Simulation summary

| Crystal | Space group | Theory | Result |
|---|---|---|---|
| Cu2MgSiTe4 | I-4 | r²SCAN+rVV10 | density 5.22 g/cm³; energy above competing phases 39 meV/atom; cohesive energy 3.40 eV/atom |
| YInTe3 | Ama2 | r²SCAN+rVV10 | density-of-states mass of the electrons 0.48 mₑ; density-of-states mass of the holes 0.55 mₑ; electrons' least distance to the next band, among the states near their edge 0.00 eV; electron mass in the lightest direction 0.26 mₑ; electron mass in the heaviest direction 1.06 mₑ; distance from the electrons' edge to the other spin's 0.00 eV |
| ScZr2Sb | I-4 | DFT (r2SCAN) | volume 23.3 Å³/atom |
| ZrNb3In2C2 | P3m1 | DFT (r2SCAN) | density 7.91 g/cm³; energy above competing phases 13 meV/atom; cohesive energy 6.23 eV/atom; states at Fermi level 0.33 per eV per atom |